Calculated properties

Compound & Symmetry & Theory & Result \\
\hline
Sr3(SeO3)2I2 & C2 & r2SCAN & volume 21.5 Å³ per atom \\
Sr$_{3}$Ge$_{2}$P$_{4}$ & P2$_{1}$/c & r2SCAN+rVV10 & elastic constant (C44) 50.0 GPa; elastic constant (C55) 48.2 GPa; elastic constant (C66) 37.2 GPa; elastic constant (C15) -12.2 GPa; elastic constant (C25) 13.1 GPa; elastic constant (C35) -1.8 GPa \\
EuGdAlO$_{4}$ & I4mm & HSE06 & computed band gap 1.13 eV \\
C$_{4}$H$_{4}$O$_{4}$Pb & P2$_{1}$/c & r2SCAN shifted to the HSE06 gap with spin–orbit coupling & refractive index at 589 nm (at 29° from c) 1.83; refractive index at 589 nm (along b) 1.83; refractive index at 589 nm (at 45° from a) 1.91 \\
Ca$_{2}$Cu$_{5}$Zn$_{4}$ & Fmmm & r2SCAN & mean Bader charge (Ca) 1.40 e; mean Bader charge (Cu) -0.40 e; mean Bader charge (Zn) -0.20 e \\
RaPb$_{2}$Se$_{3}$ & Immm & r2SCAN shifted to the HSE06 gap with spin–orbit coupling & computed onset above band gap 0.14 eV; onset of direct absorption at 10 per μm 1.80 eV; direct absorption at 589 nm 19 per μm; efficiency of an ideal solar cell 0.5 μm thick by direct absorption 29.1 % \\
C$_{12}$H$_{11}$N$_{3}$O$_{4}$ & P2$_{1}$ & r2SCAN+rVV10 & energy of formation -0.22 eV per atom \\
Ca2F8U & I4/mmm & r2SCAN+U & magnetisation 0.14 T \\
LaMg$_{3}$Bi$_{3}$ & R-3 & r2SCAN+rVV10 & volume 32.2 Å³ per atom \\
cubic cesium strontium chloride & - & r2SCAN+rVV10 & field gradient Vzz (Cs) 0.00 ×10²¹ V/m²; field gradient Vzz (Sr) 0.00 ×10²¹ V/m²; field gradient Vzz (Cl) 1.11 ×10²¹ V/m²; field gradient's asymmetry (Cl) 0.00; quadrupole coupling size (Cl) 2.19 MHz; highest NQR line (Cl) 1.10 MHz \\
Fr$_{2}$RbMnO$_{4}$ & Imm2 & r2SCAN+U & distance to the next valence band of its spin 0.01 eV \\
CsAlP2Se7 & C2 & r2SCAN+rVV10 & volume 28.7 Å³ per atom \\